formula & space group & system & method & remark & surface energy γ [J m-2] \\
\hline
TiSb2 & I4/mcm & (101) surface, 4.3 Å film & PBEsol & - & 1.09 \\
L10 PdZn & P4/mmm & (101) surface, 4.4 Å film & r²SCAN & doubtful: it includes the strain energy of another functional's geometry & 1.34 \\
RbO(1 0 0) surface & Immm, #71 & 6.2 Å thick layer & PBE & - & 0.43 \\
ZnAl$_3$C$_3$(11$\bar{2}$0) surface & R3m, #160 & 6.8 Å thick layer & PET-OMAD-S (machine-learned potential) & - & 1.88 \\
Al$_3$Co(1 1 1) surface & Pm$\bar{3}$m, #221 & 4.3 Å thick layer & MEAM (force field) & - & 1.10 \\
t-tellurium(0001) surface & - & 11.9 Å thick layer & PBEsol+D3 & doubtful: it includes the strain energy of another functional's geometry & 0.59 \\
antifluorite potassium selenide(1 1 1) surface & - & 8.6 Å thick layer & LDA & - & 0.22 \\
TlBiSSe(1 0 0) surface & C2/m, #12 & 15.1 Å thick layer & PBE & - & 0.12 \\